formula	space group	case	theory	ionization potential (IP) [eV]
ZnAu$_{2}$O$_{4}$	I4$_{1}$/amd	(001) slab	r2SCAN+U	6.5
Na$_{4}$SiO$_{4}$	P$\bar{1}$	(101) slab	r2SCAN	4.2